compound & space group & system & theory & remark & result \\
\hline
monoclinic hafnium oxide & - & Ba–Ti defect pair (Ba_Hf–Ti_Hf), charge -1, spin 1/2, about C1 symmetry, nucleus: Hf with 7 O at 1.98 to 2.31 Å, 2.23 Å from the atom with the most spin & r²SCAN on HSE06 geometries & this charge is never the stable one & ∫(ρ↑ − ρ↓) dV over the atom's Voronoi cell -0.012 electrons \\
isolated Ni adatom on Ta(110) under 1.5% biaxial tensile strain & - & - & r²SCAN+rVV10 & - & nearest-neighbor Ta distance at the saddle point of the minimum-barrier hop 2.37 Å; perpendicular height at the transition state for the most favourable hop, referenced to the clean surface's highest atom 1.79 Å; Bader charge at the saddle point of the lowest-barrier hop -0.63 e; abs(ms) of the adatom from Hirshfeld partitioning, saddle point of the lowest-barrier hop 0.00 μ_B \\
H-terminated Si(110) (one H per surface Si atom) & - & etch step (*Si)(*SiH)SiI2 + HI(g) → (*Si)SiI3 + *SiH2 (HI breaking the Si-Si chain bond; once the site has reacted with 1 HI), A_cell = 1.25 nm² & RPBE//r²SCAN+rVV10 & not checked against measurements & adsorption energy E_ads before reaction (negative = exothermic) 0.05 eV \\
F/NH-terminated β-Si3N4(0001) (6.0 F/nm², 6.0 NH/nm²) & - & ligand transfer F* + SiCl(CH3)3 → Cl* + SiF(CH3)3, which hands Cl to a top Si atom (originally bonded to 3 N and 1 F), 1.50 nm² slab cell & r²SCAN+rVV10 & this method missed its lab check on barriers & Ea from the adsorbed state 2.45 eV; saddle-point energy relative to the separated reactants 1.99 eV; activation energy of the reverse reaction, measured from the adsorbed products 2.33 eV; overall activation energy with desorption included, taken as the largest climb from any state to a later one 2.45 eV \\
pre-reactive complex for gas-phase ligand exchange between HfH3I and AlH3 to form HfH4 and AlH2I & - & spin singlet & PBE0-D3(BJ)//ωB97X-D3(BJ) & not checked against measurements & 298 K enthalpy referenced to the isolated reactants -189.5 kJ mol⁻¹ \\
initially bare rutile SnO2(110), after replacing 3.1 O per nm² by S & - & reaction O(surface) + H2S(g) → S(surface) + H2O(g), 1.29 nm² slab cell & (RPA+rSE)@PBEsol//r²SCAN+rVV10 & not checked against measurements; sensitive to the slab's thickness & mean ΔE_rxn from zero up to this coverage -0.30 eV \\
NbSi2 & P6222 & Rh migration by the vacancy mechanism, on Si's site, paired with a vacancy of Si & r2SCAN & - & QTAIM (Bader) net atomic charge of Rh at the saddle point -0.96 e; μ(Rh) at the transition state 0 μ_B; transition-state relaxation volume 4.3 Å3; shortest Rh–Si separation in the transition-state geometry 2.41 Å; shortest Rh–Nb separation in the transition-state geometry 2.68 Å \\
bare RuAl(110) surface & - & ordered monolayer of the thiol C4H10S (R-SH → RS* + ½ H2, R = butyl), grafting density 3.19 molecules/nm², 2 per simulation cell & r²SCAN+rVV10 on rev-vdW-DF2 geometries & not checked against measurements; r2SCAN+rVV10's magnetism here may be an artefact & grafting energy per molecule from the vapour onto the ungrafted surface (favourable when negative) -2.56 eV; work function of the bare surface 4.82 eV \\